Calculated properties

DFT-HSE06 gives V_Ga^0 (site 2 of 2) in ordered In0.5Ga0.5N (space group #9) (32-atom cell, from the pure elements) (remark: doubtful: it includes the strain energy of another functional's geometry) an energy of formation of 7.6 eV.